First-principles data

formula, functional, distance to the closest Au atom at the transition state for the easiest surface hop [Å], "transition-state height above the clean surface's topmost atom, for the lowest-barrier hop [Å]", Bader charge at the transition state of the lowest-barrier hop [e], "absolute value of the Hirshfeld-projected spin moment on the adatom, easiest-hop TS [μB]"
a single Cu adatom on Au(100), r²SCAN+rVV10, 2.42, 1.80, 0.30, 0.00